Simulation summary

| formula | system | theory | remark | log D (base 10, D in cm²/s) for the +1 charge state at 100 °C | log D (base 10, D in cm²/s) for the +1 charge state at 200 °C | log D (base 10, D in cm²/s) for the +1 charge state at 300 °C | log D (base 10, D in cm²/s) for the +1 charge state at 400 °C |
|---|---|---|---|---|---|---|---|
| H_i in amorphous InGaZnO₄ with a low mass density of 5.53 g/cm³ | 168-atom supercell, sample 8 | r2SCAN + transition-state theory | a learned potential made the glass; the activation energy is too high, to judge by measurements | -18.9 | -15.1 | -12.7 | -10.9 |